DFT results

crystal & symmetry & case & theory & result \\
\hline
trigonal CoNiCu2 & P3m1 & aluminum dopant on a nickel site (Al(Ni)) (next to 6 Cu and 6 Ni), 25% Al & TASK & density of electronic states g(E) within roughly 0.4 eV on either side of the Fermi level 0.573 states/eV per atom; spin polarization near the Fermi level -53.33 %; total spin moment per cell 9.163 Bohr magnetons; maximum local spin moment 1.878 Bohr magnetons \\
cubic Nb3Ru & Pm-3n & vanadium dopant on a niobium site, 1 in 24 & GGA-PBEsol & density of electronic states g(E) within roughly 0.4 eV on either side of the Fermi level 0.778 states/eV per atom \\